Computed values

hybrid DFT (HSE06) run on SiO2/Si3N4, N atom (bonded to 3 Si at 1.70 to 1.71 Å; 2.3 Å into the amorphous Si3N4 from the interface) in a stack (remark: one small model of the interface) finished: IAO partial charge on N in the ground state = -1.14 e
r2SCAN ΔSCF on r2SCAN+rVV10 geometries run on bare W(110) surface, surface W atom (bonded to 10 W, and to Al of the adsorbate; level with the adsorbate-free surface's top heavy atom; W-W 2.69 to 3.19 Å, W-adsorbate Al 3.19 Å) beside the adsorbed product of the step AlMe3 → AlMe2* + Me*, θ = 0.88 nm⁻² (remark: its lab check passed, but had no case like this; the product may have lower forms) finished: W 4f7/2 core-level binding energy relative to E_F (calibrated against one experimental peak) = 31.24 eV, W 4f7/2 BE shift from the substrate signal = -0.15 eV, initial-state contribution to the substrate-referenced tungsten 4f7/2 binding-energy shift = 0.02 eV, screening component of the substrate-referenced tungsten 4f7/2 binding-energy shift = -0.17 eV
LAK on r2SCAN geometries run on amorphous Ga-Zn oxide (Ga:Zn = 5:1), O atom (bonded to 3 Ga; 3.89 Å from the defect) at interstitial H (charge +1; as a hydroxyl; nearest metals Ga at 2.3 Å, Ga at 2.4 Å, Zn at 2.4 Å, Ga at 2.7 Å and Ga at 2.8 Å) (remark: such values missed their lab check; a learned potential made the glass) finished: ¹⁷O quadrupole coupling C_Q (eQV_zz/h) = 5.67 MHz
DFT (r2SCAN) run on N_i in an m-HfO2(010) stack with Mo(110) electrodes on both sides, 1.4 angstrom from the electrode's outer atomic plane at interface no. 1, 9.4×10¹³ per square centimetre (remark: one site in one model; not checked against measurements) finished: formation energy at the Fermi energy of the electrode, using the N2 molecule as the chemical potential reference = -2.83 eV
optB88-vdW//rev-vdW-DF2 run on atomic H adsorbed on Ni/Si-terminated NiSi(010) (axes b < a < c) (remark: the same calculation in rev-vdW-DF2 missed its lab check) finished: formation energy relative to H2(g) = -0.45 eV
r2SCAN + SOC + Boltzmann transport with a constant relaxation time run on Pd3Bi2S2 (I213), r²SCAN geometry (remark: the same calculation in r2SCAN missed its lab check on Hall coefficients for a constant mean free path) finished: ordinary low-field Hall coefficient R_H at 295 K (negative for electrons) = 11.2 ×10⁻¹⁰ m³/C
B2GP-PLYP-D3(BJ)//ωB97X-D3(BJ) run on gas-phase diatomic IBr dissociating to I + Br (remark: not checked against measurements) finished: energy required to break the bond at T = 0 K = 1.65 eV
DFT (r2SCAN) run on Mo (Im-3m), Mn_Mo at the unstable stacking fault along the 1/2[11-1] slip path on (112) (remark: not checked against measurements) finished: E_seg at the site nearest the fault plane, negative for binding = -0.378 eV
r2SCAN-D4//PBE0-D3(BJ) run on the gas-phase reaction InCl2(OPh) → InCl2 + OPh (remark: not checked against measurements) finished: BDE at 298 K = 198.3 kJ mol⁻¹
PBEsol ΔSCF on r2SCAN+rVV10 geometries run on bare, unpassivated amorphous InGaZnO4, C atom (bonded to H and 2 C; one of 5 alike) of intact adsorbed aniline, θ = 0.86 nm⁻² (remark: not checked against measurements; one small patch, and a learned potential made the glass) finished: core-level C 1s binding-energy shift (relative to C bonded to H and 2 C in gaseous aniline, 1.39 and 1.40 Å from its heavy neighbours) = 0.84 eV
HSE06 on r2SCAN+rVV10 geometries run on rocksalt-structured AlN with 4.17% of its cation sites taken by Ca and 2.08% by V, unstressed, disorder represented by a single Al45Ca2VN48 quasirandom cell (remark: this method missed its lab check) finished: calculated electronic band gap (counting any defect levels) = 1.59 eV
B2GP-PLYP-D3(BJ)//ωB97X-D3(BJ) run on gas-phase dissociation ZnH(NEt2) → Zn(NEt2) + H (remark: not checked against measurements) finished: energy required to break the bond at T = 0 K = 3.43 eV
DFT-PBEsol run on fluorinated α-Al2O3(0001), with 15.3 bridging F per nm², band of the skeletal bend at Al bonded to three F and three O (mixed with the symmetric Al-F stretch of F bonded to two Al; motion of the slab's own bonds; one mode per cell), supercell cross-section 1.4 nm² (remark: such values missed their lab check in r2SCAN+rVV10; less sure, as it couples to atoms that were held) finished: band position (harmonic approximation) = 726 cm-1
DFT (r2SCAN) run on H solute at the Σ5(310)[001] STGB in fcc Rh, ground-state solute position, one solute per 0.91 nm² of boundary finished: shortest H–Rh interatomic distance involving the solute = 1.84 Å, H solute charge from Bader analysis = -0.12 e, atomic volume of the H solute (Voronoi) = 9.3 Å3
RPBE//r2SCAN+rVV10 run on OH-covered SiO2 (101) surface (α-cristobalite model) with 4.9 (Si-O)3Si-OH groups per nm², etch step (*CH2)(*O)2SiF + H(g) → (*O)2SiF• + *CH3 (H• breaking the Si-C back bond, from the C side; CH2 in place of one of the site's O neighbours), 1.63 nm^2 surface supercell (remark: not checked against measurements; the product probably lies well above its usual form) finished: reaction energy referenced to the separated reactants = 0.31 eV
r2SCAN+rVV10 run on polar Pca2₁ ZrO2 with cation-site Al and anion-site F fractions of 12.5% and 6.25% respectively, zero external stress, one Zr28Al4O60F4 SQS supercell, one domain, index 1 for the long axis and 3 for the polar axis, pointing along P relative to fluorite (remark: the polar phase is strongly distorted; a more distorted form of the stress-free polar phase is lower) finished: clamped-ion piezoelectric coefficient e33 = 0.38 C/m², internal-strain part of the piezoelectric stress constant e33 = -2.86 C/m², elastic constant C33 without internal-strain relaxation = 432 GPa